GeAsSe (Pnna, no. 52), ultrathin sheet, thickness of 3 layers by r2SCAN → electron affinity 3.8 eV
SnGe2Te3 (010) (Cm, no. 8), 6.5-Å-thick slab by PW91 → electron affinity 4.1 eV
MoAsBr (R3m, no. 160), ultrathin sheet, 1 layer thick by LDA (remark: doubtful) → electron affinity 5.4 eV
InI (Cmcm), sheet, 2 layers by rev-vdW-DF2 → electron affinity 3.2 eV
ZrSSe (P3m1, no. 156), ultrathin sheet, thickness of 4 layers by PBE+D3(BJ) → electron affinity 5.3 eV
Na3AsS4 (001) (P-421c, no. 114), 10.8-Å-thick slab by HSE06@PBE → electron affinity 3.8 eV
Ga2AlAsSb2 (11-20) (P3m1, no. 156), 8.5-Å-thick slab by HSE06 → electron affinity 3.8 eV
InGaAlAs3 (100) (Imm2, no. 44), 4.1-Å-thick slab by LDA → electron affinity 3.8 eV
InS, ultrathin sheet by MS2 → electron affinity 3.6 eV
Sc2OSSe (11-20) (P63mc, no. 186), 7.1-Å-thick slab by LDA → electron affinity 3.6 eV
As2Se3, ultrathin sheet by HSE06@PBE → electron affinity 3.5 eV
BiSbSeTe2 (010) (Cm, no. 8), 6.4-Å-thick slab by LAK → electron affinity 4.3 eV